At the HSE06-D3(BJ)//r2SCAN+rVV10 level, the reaction [C6H6N]* + MoCl5 → Cl* + [C6H6N]MoCl4* at a full inhibitor layer of aniline (bound by aniline + OH* → C6H6N* + H2O; 2.3 per nm²) on hydroxylated monoclinic ZrO2(-111) with 4.5 bridging OH nm⁻² (A = 1.33 nm² per cell) (remark: not checked against measurements; from a constrained structure, not a true saddle) shows a transition-state energy referenced to the reactants at infinite separation of -2.09 eV and an activation barrier from the adsorbed state of 0.59 eV.
At the rev-vdW-DF2//r2SCAN+rVV10 level, the reaction O-H* + Hf(MeCp)2Me2 → O-Hf(MeCp)2Me* + CH4 (Hf(MeCp)2Me2 = dimethylbis(methylcyclopentadienyl)hafnium) on amorphous HfO2 surface with an OH density of 6.7 nm⁻² (A = 1.19 nm² per cell) (remark: r2SCAN+rVV10 missed its lab check on barriers; a higher saddle may lie on the way; an approximate top, which may be no true saddle; one patch of a glass that a learned potential made) shows a transition-state energy referenced to the reactants at infinite separation of -0.29 eV.
At the r2SCAN+rVV10 level, the reaction CoCp(CO)2 → Co(C5H5)(CO)* + CO* (CoCp(CO)2 = dicarbonyl(cyclopentadienyl)cobalt) at a full inhibitor layer of acetylacetone (enol) (bound by Hacac → C5H7O2* + ½ H2; 2.5 per nm²), less one molecule per cell, on bare Ru(0001) surface (A = 1.57 nm² per cell) (remark: not checked against measurements; from a constrained structure, not a true saddle) shows a transition-state energy referenced to the reactants at infinite separation of -2.50 eV.
According to rev-vdW-DF2//r2SCAN+rVV10, the reaction Mo(CO)6 → Mo(CO)5* + CO* at a full inhibitor layer of (dimethylamino)trimethylsilane (bound by SiMe3(NMe2) → SiC5H14N* + ½ H2; 2.0 per nm²) on bare W(110) (1.48 nm² cell) (remark: not checked against measurements; from a constrained structure, not a true saddle; the inhibitors move aside, over an unknown barrier; the top may be a constrained point on the way into the layer) has a transition-state energy referenced to the reactants at infinite separation of -0.16 eV and a ΔETS, inhibited minus uninhibited surface, each at its best site of 4.69 eV.
At the optB88-vdW//r2SCAN+rVV10 level, the reaction [C2H3O2]* + Ru(chd)(CO)3 → [C2H3O2]Ru(chd)(CO)2* + CO (Ru(chd)(CO)3 = tricarbonyl(1,3-cyclohexadiene)ruthenium) at a full inhibitor layer of acetic acid (bound by AcOH + NH2* → C2H3O2* + NH3; 4.3 per nm²), less one molecule per cell, on amorphous Si3N4 with 4.3 NH2 and 4.3 NH per nm² (1.16 nm² cell) (remark: not checked against measurements; from a constrained structure, not a true saddle; its edge-sharing tetrahedra may be unusually reactive; one patch of a glass that a learned potential made; the slab has a lower form) shows a transition-state energy referenced to the reactants at infinite separation of 0.90 eV and an activation barrier from the adsorbed state of 1.87 eV.
According to rev-vdW-DF2//r2SCAN+rVV10, the reaction [C4H9S]* + MoCl5 → Cl* + [C4H9S]MoCl4 at a full inhibitor layer of butanethiol (bound by BuSH → C4H9S* + H*; 5.1 per nm²) on bare TiSi2 (C54) (001) (A = 1.57 nm² per cell) (remark: not checked against measurements; from a constrained structure, not a true saddle; other bonds change too; the slab has a lower form) has a transition-state energy referenced to the reactants at infinite separation of 0.27 eV.
According to rev-vdW-DF2//r2SCAN+rVV10, the reaction MoCl5 → MoCl4* + Cl* at a full inhibitor layer of 1-octanethiol (bound by OctSH → C8H17S* + ½ H2; 5.9 per nm²) on bare Mo(110) surface (A = 1.54 nm² per cell) (remark: not checked against measurements; the top may be a constrained point on the way into the layer) has a transition-state energy referenced to the reactants at infinite separation of 2.72 eV.
According to rev-vdW-DF2//r2SCAN+rVV10, the reaction O-[C2H6ClSi]* + HfCl4 → O-HfCl3* + [C2H6ClSi]Cl at a full inhibitor layer of dichlorodimethylsilane (bound by SiMe2Cl2 + H* → SiC2H6Cl* + HCl; 2.8 per nm²) on amorphous SiO2 with 4.1 OH per nm² (1.45 nm² cell) (remark: not checked against measurements; one patch of a glass that a learned potential made; the slab has a lower form) has a transition-state energy referenced to the reactants at infinite separation of 1.52 eV, an activation barrier from the adsorbed state of 1.89 eV, a ΔE, separated reactants → adsorbed products of 0.23 eV and an overall energy change of reaction from isolated reactants to isolated products of 0.37 eV.
At the optB88-vdW//r2SCAN+rVV10 level, the reaction O-[C3H9Si]* + MoO2Br2 → O-MoO2Br* + [C3H9Si]Br at a full inhibitor layer of (dimethylamino)trimethylsilane (bound by SiMe3(NMe2) + H* → SiC3H9* + C2H7N; 2.7 per nm²), less one molecule per cell, on amorphous Al2O3 surface with an OH density of 7.2 nm⁻² (A = 1.11 nm² per cell) (remark: not checked against measurements; one patch of a glass that a learned potential made; the slab has a lower form) shows a transition-state energy referenced to the reactants at infinite separation of 0.10 eV, an activation barrier from the adsorbed state of 1.57 eV, a ΔE, separated reactants → adsorbed products of -0.93 eV and an overall energy change of reaction from isolated reactants to isolated products of -0.24 eV.
According to rev-vdW-DF2//r2SCAN+rVV10, the reaction O-[C3H9Si]* + Ti(NMe2)4 → O-Ti(NMe2)3* + [C3H9Si]NMe2 (Ti(NMe2)4 = tetrakis(dimethylamido)titanium) at a full inhibitor layer of (dimethylamino)trimethylsilane (bound by SiMe3(NMe2) + H* → SiC3H9* + C2H7N; 3.4 per nm²) on amorphous TiO2 surface with an OH density of 4.1 nm⁻² (A = 1.46 nm² per cell) (remark: not checked against measurements; an unconfirmed saddle; one patch of a glass that a learned potential made) has a transition-state energy referenced to the reactants at infinite separation of 1.81 eV and an activation barrier from the adsorbed state of 2.39 eV.
At the rev-vdW-DF2 on r2SCAN+rVV10 geometries level, the reaction Si-O + NH3 → Si-NH2 + H-O of one molecule with one Si-O bond in phosphosilicate glass (P/Si molar ratio 0.125, simulated as Si32P4O74) (min. found across such bonds) (remark: barely checked against measurements; the glass is a bond-switching model; probably about 0.2 eV too low, to judge by coupled cluster on molecules; a higher saddle may lie on the way) shows an E(TS) − E(free molecule) − E(empty glass) of 0.43 eV.
According to PBE0-D3(BJ) on r2SCAN+rVV10 geometries, the reaction Si-CH3 + H2O → Si-OH + CH4 of one molecule with one Si-CH3 bond in Si27C18O45H54 model of porous organosilicate glass (SiCOH) with two methyls for every three silicon atoms (attack on Si bonded to 3 O and 1 C, cleaving one 1.84 Å bond to C that carries 3 H and 1 Si, at 110°, 111° and 111° to that bond, site chosen for low TS energy) (remark: barely checked against measurements; the glass is a bond-switching model; probably about 0.2 eV too low, to judge by coupled cluster on molecules; includes a lasting rearrangement of the glass) has an E(TS) − E(free molecule) − E(empty glass) of 1.71 eV.
At the r2SCAN+rVV10 level, the reaction SiH2(g) → SiH2* (addition to dangling bonds; the Si atom bridges the two sites) at two neighbouring atoms of a step's edge (bare Si and bare Si) on stepped 4H-SiC(000-1) surface with bilayer steps, H-terminated except at the reaction site (A = 2.62 nm² per surface cell) (remark: this method missed its lab check on barriers; a spin crossing wasn't calculated; a structure isn't fully relaxed; its electronic state is in doubt; the saddle may be that of another motion) shows an apparent barrier referenced to separated reactants of -2.75 eV.
At the r2SCAN+rVV10 level, the reaction [C6H5N]H* + MoF6 → [C6H5N]MoF5* + HF at a full inhibitor layer of aniline (bound by aniline → C6H6N* + ½ H2; 4.5 per nm²) on bare TiN(100) slab (A = 1.78 nm² per cell) (remark: not checked against measurements; from a constrained structure, not a true saddle; the top may be a constrained point on the way into the layer) shows a transition-state energy referenced to the reactants at infinite separation of 0.53 eV.
According to optB88-vdW//r2SCAN+rVV10, the reaction RuO4 → RuO4* (between the inhibitors) at a full inhibitor layer of 1,2,4-triazole (bound by triazole → C2H2N3* + ½ H2; 5.4 per nm²) on bare Cu(111) (1.48 nm² cell) (remark: not checked against measurements; the inhibitors move aside, over an unknown barrier; the top may be a constrained point on the way into the layer) has a transition-state energy referenced to the reactants at infinite separation of -0.17 eV and an activation barrier from the adsorbed state of 0.37 eV.
At the PBE0-D3(BJ) on r2SCAN+rVV10 geometries level, the reaction Si-H + NH3 → Si-NH2 + H2 of one molecule with one Si-H bond in a-SiC:H (42 at.% H, Si40C44H60) (typical-bond average, N = 3) (remark: barely checked against measurements; the glass is a bond-switching model; probably about 0.2 eV too low, to judge by coupled cluster on molecules; at some sites a higher saddle may lie on the way) shows an E(TS) − E(free molecule) − E(empty glass) of 1.92 eV and a reaction barrier measured from the molecule's most stable state beside the bond of 2.07 eV.
According to optB88-vdW//r2SCAN+rVV10, the reaction Ru(tmm)(CO)3 → Ru(tmm)(CO)2* + CO* (Ru(tmm)(CO)3 = tricarbonyl(trimethylenemethane)ruthenium) at a full inhibitor layer of (dimethylamino)trimethylsilane (bound by SiMe3(NMe2) → SiC5H14N* + ½ H2; 1.8 per nm²), less one molecule per cell, on bare Pt(111) surface (A = 1.67 nm² per cell) (remark: not checked against measurements) has a transition-state energy referenced to the reactants at infinite separation of -3.22 eV, an activation barrier from the adsorbed state of 0.30 eV, a ΔETS, inhibited minus uninhibited surface, each at its best site of -0.19 eV and a ΔE, separated reactants → adsorbed products of -3.51 eV.
According to rev-vdW-DF2 on r2SCAN+rVV10 geometries, the reaction B-N + HF → B-F + H-N of one molecule with one B-N bond in amorphous SiBCN with 8% H (modelled as Si28B24N54C8H10) (at one 1.51 Å bond picked as typical, with the attacked B bonded to 2 N and 1 C, and the leaving N to 1 B and 2 Si at angles of 124° and 140° to the bond) (remark: barely checked against measurements; the glass is a bond-switching model; this glass's gap and easiest reactions may be those of defects; probably about 0.2 eV too low, to judge by coupled cluster on molecules; the attacked bond doesn't fully break) has an E(TS) − E(free molecule) − E(empty glass) of 0.82 eV and a reaction barrier measured from the molecule's most stable state beside the bond of 0.42 eV.
According to r2SCAN on r2SCAN+rVV10 geometries, the reaction Si-C + CH3OH → Si-OCH3 + H-C of one molecule with one Si-C bond in hydrogenated amorphous silicon carbon nitride (SiCN:H) with 39 at.% H (model composition Si36N22C28H54) (attack at Si bearing 1 H, 1 N and 2 C, on one 1.89 Å bond picked for its low-lying product, the leaving C linked to 1 H and 3 Si at 90°, 110° and 146° to the bond) (remark: barely checked against measurements; the glass is a bond-switching model; probably about 0.2 eV too low, to judge by coupled cluster on molecules) has an E(TS) − E(free molecule) − E(empty glass) of 1.45 eV and a reaction barrier measured from the molecule's most stable state beside the bond of 1.73 eV.